{"compound": "Cs2U2O6BrCl", "space_group": "Pm", "method": "HSE06", "remark": "doubtful: it includes the strain energy of another functional's geometry", "formation energy referenced to the P21/m phases of CsUO3Cl and CsUO3Br [meV/atom]": 0.706}